DFT results

| Crystal | Symmetry | Functional | Result |
|---|---|---|---|
| Rh2Pt6Zn | P42/mnm | r2SCAN meta-GGA | ε2^inter(0.5 eV) 170; ε2^inter(0.75 eV) 88; ε2^inter(1 eV) 60; ε2^inter(1.25 eV) 38; ε2^inter(1.5 eV) 30; ε2^inter(2 eV) 25 |
| GaZr4Se8 | R-3m | r2SCAN+rVV10 | ε2^inter(0.5 eV) 9.8; ε2^inter(0.75 eV) 3.2; ε2^inter(1 eV) 2.1; ε2^inter(1.25 eV) 2.4; ε2^inter(1.5 eV) 3.0; ε2^inter(2 eV) 9.3 |
| Mn5Ru3 | Pmmm | r2SCAN meta-GGA | ε2^inter(0.5 eV) 85; ε2^inter(0.75 eV) 60; ε2^inter(1 eV) 45; ε2^inter(1.25 eV) 34; ε2^inter(1.5 eV) 27; ε2^inter(2 eV) 20 |
| RhPt5Cu2 | Pbam | r2SCAN meta-GGA | ε2^inter(3 eV) 11; ε2^inter(5 eV) 4.5 |
| Mg3In11 | Immm | r2SCAN meta-GGA | ε2^inter(3 eV) 6.0; ε2^inter(5 eV) 1.1 |
| BaPdAgSb2 | I-4m2 | r2SCAN+rVV10 | ε2^inter(0.5 eV) 21; ε2^inter(0.75 eV) 11; ε2^inter(1 eV) 11; ε2^inter(1.25 eV) 21; ε2^inter(1.5 eV) 17; ε2^inter(2 eV) 11 |
| Ca2Pt7Al12 | P-6 | r2SCAN meta-GGA | ε2^inter(0.5 eV) 61; ε2^inter(0.75 eV) 40; ε2^inter(1 eV) 42; ε2^inter(1.25 eV) 37; ε2^inter(1.5 eV) 25; ε2^inter(2 eV) 18 |
| Ca3Ag2Al7 | R-3m | r2SCAN meta-GGA | ε2^inter(0.5 eV) 80; ε2^inter(0.75 eV) 44; ε2^inter(1 eV) 32; ε2^inter(1.25 eV) 24; ε2^inter(1.5 eV) 22; ε2^inter(2 eV) 21 |